Simulation summary

Compound & Symmetry & System & Method & 202 nm refractive index (RI) of the film & Thin-film extinction coefficient (k) at λ = 202 nm \\
\hline
Mn$_2$V$_3$O$_8$ & P31c, #159 & gap: HSE06, wavelength: 202, period: 105, width: 31, height: 157 & r2SCAN+U with the gap of HSE06, with independent particles & 1.95 & 1.01 \\